DFT results

Task: estimate the LDA result for ordered Zr₀.₅Ti₀.₅O₂ (I4̄m2) (-1% biaxial strain in the (001) plane).
Answer: strain along the (001) plane normal 1.428 %

Task: estimate the PBE result for ordered CdSe₀.₅S₀.₅ (P4̄m2) (+1.5% biaxial strain in the (001) plane).
Answer: strain along the (001) plane normal -2.112 %

Task: estimate the PBEsol result for NbSF2 (P4/mmm) (-4.5% biaxial strain in the (001) plane).
Answer: strain along the (001) plane normal 0.547 %

Task: estimate the PBE result for KLiTe (P4/nmm) (+2% biaxial strain in the (001) plane).
Answer: strain along the (001) plane normal -1.743 %

Q: What does PBE give for ordered In₀.₁₂₅Ga₀.₇₅Al₀.₁₂₅N (P4̄2m) (-1.2% biaxial strain in the (001) plane)?
A: The strain along the (001) plane normal is 1.261 %.

Q: What does r2SCAN give for niobium dioxide (I4₁/amd) (-1.5% biaxial strain in the (001) plane)?
A: The strain along the (001) plane normal is 0.517 %.

Task: estimate the PBE result for Cd₂ZnS₃ (I4̄m2) (-3% biaxial strain in the (001) plane).
Answer: strain along the (001) plane normal 3.789 %

Q: What does PBE give for ordered CuIn₀.₅Ga₀.₅Se₂ (I4̄) (+1.5% biaxial strain in the (001) plane)?
A: The strain along the (001) plane normal is -1.835 %.

Q: What does r2SCAN give for SrCu₂Sb₂ (P4/nmm) (-0.5% biaxial strain in the (001) plane)?
A: The strain along the (001) plane normal is 0.494 %.

Q: What does PBE give for ordered Na₀.₈Li₀.₂F (I4/mmm) (+1% biaxial strain in the (001) plane)?
A: The strain along the (001) plane normal is -0.515 %.

Task: estimate the PBEsol result for ordered Sr₀.₅Ba₀.₅RuO₃ (P4/mmm) (-1% biaxial strain in the (001) plane).
Answer: strain along the (001) plane normal 0.722 %

Task: estimate the PBEsol result for ordered In₀.₅Ga₀.₅Se (P4/mmm) (+1.5% biaxial strain in the (001) plane).
Answer: strain along the (001) plane normal -1.663 %

Task: estimate the r²SCAN+D3(BJ) result for Sn₅MgO₆ (P4mm) (+2.25% biaxial strain in the (001) plane).
Answer: strain along the (001) plane normal -2.212 %

Task: estimate the rev-vdW-DF2 result for vanadyl molybdate (P4/n) (-2.4% biaxial strain in the (001) plane).
Answer: strain along the (001) plane normal 1.942 %

Q: What does PBE give for AlHf2VO8 (I-4) (+2.4% biaxial strain in the (001) plane)?
A: The strain along the (001) plane normal is -1.922 %.

Q: What does LDA give for SnGeS2 (Cm) (+1.5% biaxial strain in the (001) plane)?
A: The strain along the (001) plane normal is -1.354 %.

Q: What does r2SCAN give for BaTiGe (P4/nmm) (-1.6% biaxial strain in the (001) plane)?
A: The strain along the (001) plane normal is 1.196 %.

Q: What does r2SCAN give for PdPb₂ (I4/mcm) (+0.5% biaxial strain in the (001) plane)?
A: The strain along the (001) plane normal is -0.469 %.

Task: estimate the r2SCAN result for barium monoferrite (BaFe₂S₄) (+0.8% biaxial strain in the (001) plane).
Answer: strain along the (001) plane normal -0.172 %

Q: What does PBE give for Ba₂SrTi₃O₉ (P4mm) (-0.8% biaxial strain in the (001) plane)?
A: The strain along the (001) plane normal is 1.422 %.

Task: estimate the PBE result for lanthanum copper oxyselenide (P4/nmm) (-2% biaxial strain in the (001) plane).
Answer: strain along the (001) plane normal 2.267 %

Q: What does PBEsol give for In₂GaAs₃ (I4̄m2) (+2.4% biaxial strain in the (001) plane)?
A: The strain along the (001) plane normal is -2.631 %.

Q: What does PBEsol give for ordered W₀.₇₅Mo₀.₂₅O₃ (P4) (-2% biaxial strain in the (001) plane)?
A: The strain along the (001) plane normal is 0.714 %.

Q: What does PBE give for InAlSb2 (P-4m2) (-1.5% biaxial strain in the (001) plane)?
A: The strain along the (001) plane normal is 1.456 %.

Q: What does PBEsol give for rutile tin dioxide (P4₂/mnm) (+1.6% biaxial strain in the (001) plane)?
A: The strain along the (001) plane normal is -1.061 %.

Task: estimate the PBEsol result for Hf2GeSiO8 (I-4) (-0.8% biaxial strain in the (001) plane).
Answer: strain along the (001) plane normal 0.684 %

Q: What does r2SCAN give for CuAu-ordered GaAs₀.₅Sb₀.₅ (+2.4% biaxial strain in the (001) plane)?
A: The strain along the (001) plane normal is -2.068 %.

Task: estimate the r2SCAN result for Zr₂Al (I4/mcm) (-1% biaxial strain in the (001) plane).
Answer: strain along the (001) plane normal 0.918 %

Q: What does r2SCAN give for PbSrNb₂O₆ (P4/mmm) (-2.4% biaxial strain in the (001) plane)?
A: The strain along the (001) plane normal is 1.682 %.

Task: estimate the PBE result for CoNi₃Si₈ (P4/mmm) (+2% biaxial strain in the (001) plane).
Answer: strain along the (001) plane normal -2.289 %

Task: estimate the PBE result for MnCuCd₂ (P4/mmm) (+1.2% biaxial strain in the (001) plane).
Answer: strain along the (001) plane normal -2.035 %

Q: What does PBEsol give for HfZrSi2O8 (I-4m2) (-3% biaxial strain in the (001) plane)?
A: The strain along the (001) plane normal is 2.212 %.